Calculated properties

Formula; Symmetry; Case; measured; Functional; E_form [eV/atom]
monoclinic copper diphosphide; P2₁/c, No. 14; -; formation enthalpy -29 kcal/mol (298 K); HSE06; -0.19
Ba2PdSi2O7; P-421m; -; -; r²SCAN; -2.63
tetragonal CsRbSe; P4/mmm, No. 123; -; -; r2SCAN+rVV10; -1.28
orthorhombic SmTl; Cmcm, No. 63; -; -; PBE; -0.28
trigonal Eu₂Bi₂Te₂S₃; P3̄m1, No. 164; -; -; r2SCAN+D3; -1.28
monoclinic AlSbI₆; C2/m, No. 12; -; -; r2SCAN+D4; -0.56
orthorhombic BaNdB₈; Cmmm, No. 65; -; -; PBE; -0.33
triclinic Tl₂InBSe₆; P1, No. 1; -; -; r2SCAN+rVV10; -0.36
hexagonal CaLuNi₈B₂; P6/mmm, No. 191; -; -; r²SCAN; -0.38
tetragonal YRh₂Ge₂; I4/mmm, No. 139; -; -; PBE; -0.89
Li2SeCl6; P42/mnm; -; -; r2SCAN+rVV10; -1.17
orthorhombic LiCr₃O₈; Pnnm, No. 58; -; -; r2SCAN+U; -1.92
orthorhombic CsAuO; Cmcm, No. 63; -; -; r2SCAN+rVV10; -0.88
orthorhombic TiSnSb; Fddd, No. 70; -; -; PBE; -0.33
hexagonal BeB₂N₂; P6₃/mmc, No. 194; -; -; r²SCAN; -0.55
Cs2MgBrCl3; Pnma; -; -; HSEsol; -2.05
hexagonal TiMoSi; P6̄2m, No. 189; -; -; r²SCAN; -0.60
cubic LaRh₄Sb₁₂; Im3̄, No. 204; -; -; r²SCAN; -0.50
tetragonal Li₄Sc₅Pd₄; I4/mmm, No. 139; -; -; PBE; -0.52
monoclinic Ca₄CrSe₅; C2/m, No. 12; -; -; r2SCAN+rVV10; -1.96
orthorhombic Dy₃Cu₄Ge₄; Immm, No. 71; -; -; PBE; -0.64
rhombohedral ScCr(BO₃)₂; R3̄, No. 148; -; -; r2SCAN+U; -2.95
monoclinic Ni₈O₉; Cm, No. 8; -; -; r2SCAN+U; -1.10
orthorhombic SrMnSb₂; Pnma, No. 62; -; -; r2SCAN+rVV10; -0.77
rhombohedral bismuth triiodide; -; NM calculation; BiI3 (R-3): formation enthalpy -151 kJ/mol (298 K); r2SCAN+rVV10; -0.51
trigonal Ca₂YAs₂; P3̄m1, No. 164; -; -; PBE; -1.13
cubic U₃Ni₃Sb₄; I4̄3d, No. 220; -; -; PBE; -0.44
orthorhombic Al(SO₄)F; I2₁2₁2₁, No. 24; -; -; r²SCAN; -2.21
monoclinic CaCrF₅; C2/c, No. 15; -; -; r2SCAN+U; -3.56
orthorhombic Ba₂AuTl; Cmcm, No. 63; -; -; r²SCAN; -0.54
Ge2As4Te3; P-3m1; -; -; r2SCAN+D4; 0.02
La5MgPdSi3; Imm2; -; -; r²SCAN; -0.67